Task: estimate the GGA-PBEsol result for the band of the Ge-Si stretch of Si bonded to three Cl and Ge (mixed with the symmetric Si-Cl stretch of Cl bonded to Si; skeletal bend at Si bonded to three Cl and Ge; one mode per cell) at the reacting site after the step SiCl2(g) + Cl* → SiCl3* (at a surface Ge atom next to Ge) on Cl-capped (001) face of silicon with 2×1 periodicity (computational cell 2.4 nm² in area) (remark: not checked against measurements; the product may have lower forms; rough, from few k-points).
Answer: infrared band strength per cell, summed over the two in-plane axes 3.7 km/mol